r2SCAN+rVV10 gives the reaction Si-CH3 + H2S → Si-SH + CH4 of one molecule with one Si-CH3 bond in hydrogenated amorphous silicon carbonitride (SiCN:H) with 39% H (modelled as Si36N22C28H54) (at one 1.88 Å bond picked for a low transition state, with the attacked Si bonded to 1 N and 3 C, and the leaving C to 3 H and 1 Si at angles of 106°, 112° and 116° to the bond, in the product) (remark: the glass is a bond-switching model) a distance from the attacked Si to the molecule's S of 2.17 Å.